First-principles data

1. trigonal potassium nickel(IV) periodate [P312]: r2SCAN+rVV10 net magnetic moment 0.0 μB per atom
2. CaRh2B [P6222]: r2SCAN formation energy -0.5 eV per atom
3. orthorhombic LaNpF6 [Amm2]: r2SCAN (remark: the magnetic order is undecided) largest atomic moment 3.51 μB, magnetisation 0.43 T, lead of parallel spins over the best other order 0.0 meV per magnetic atom
4. Cu3S4 [P-4]: PBE density 4.02 g/cm³, energy above competing phases 68 meV/atom, cohesive energy 3.36 eV/atom, states at Fermi level 0.79 per eV per atom
5. monoclinic TlAgSe [P21/m]: HSE06 calculated band gap 0.8 eV
6. KCuZrS3 [Cmcm]: PBE volume 22 Å³ per atom
7. ZrTe5 [Cmcm]: PBE formation energy -0.5 eV per atom
8. tetragonal chromium(II) oxide [P4/mbm]: r2SCAN+U volume 11 Å³ per atom
9. alpha-Sr2CrO4: r2SCAN+U density 5.29 g/cm³, energy above competing phases 8 meV/atom
10. cubic RbRu(CN)3 [Fm-3m]: r2SCAN+rVV10 net magnetic moment 0.0 μB per atom
11. monoclinic Be3B2O6 [C2]: HSE06 calculated band gap 8.1 eV
12. hexagonal V4C2N [P63/mmc]: r2SCAN formation energy -0.8 eV per atom
13. monoclinic NaPbNbTcO6 [Cm]: HSE06 net magnetic moment 0.0 μB per atom
14. monoclinic LaPCl [P21/c]: DD-r2SCANH with spin-orbit coupling calculated band gap 1.6 eV
15. monoclinic La2PdGe6 [Cm]: r2SCAN density 6.78 g/cm³, energy above competing phases 61 meV/atom, cohesive energy 4.51 eV/atom, states at Fermi level 0.26 per eV per atom [observed: La2PdGe6 (La2AlGe6 type, C2/m): density = 7.09 g/cm³ (single crystal, X-ray density, single-crystal X-ray diffraction)]
16. hexagonal Mo2P3 [P-6m2]: r2SCAN volume 16 Å³ per atom
17. tetragonal Na4Fe2BeAs4 [I-42m], transition: Néel: r2SCAN linear response mean-field Néel temperature by linear response 1242 K, Curie-Weiss temperature by linear response -1201 K, magnon bandwidth by linear response 187 meV, magnon speed by linear response 77.2 km/s
18. C1b MnNiSb, double counting: fixed, kelvin: 600: PBEsol+DMFT at 600 K with a fixed double counting, paramagnetic paramagnet's gap by DMFT 0.0 eV, paramagnet's largest lasting local moment along one axis by DMFT 3.7 μB, largest instantaneous local moment along one axis by DMFT 3.85 μB [observed: MnNiSb (C1_b half-Heusler, F-43m): band gap = 0 eV (metallic, no gap)]
19. cubic Nb3Co3N [Fd-3m]: PBEsol density 9.06 g/cm³, states at Fermi level 1.08 per eV per atom
20. Ti4CoBi2 [I4/mcm]: r2SCAN formation energy -0.3 eV per atom
21. tetragonal Ag2AuIn4Pb2 [I4/mmm]: r2SCAN density 9.30 g/cm³, cohesive energy 2.80 eV/atom, states at Fermi level 0.412 per eV per atom
22. PaAsTe [P4/nmm]: r2SCAN+rVV10 (remark: the magnetic order is undecided) largest atomic moment 0.73 μB, magnetisation 0.00 T, size of the spin polarisation at Fermi level 0.0 %, lead of parallel spins over the best other order -2 meV per magnetic atom
23. hexagonal MnBe2 [P63/mmc]: PBE formation energy -0.2 eV per atom
24. rhombohedral Er2Ir5B2 [R-3m]: PBE (remark: 4f moments left out) net magnetic moment 0.0 μB per atom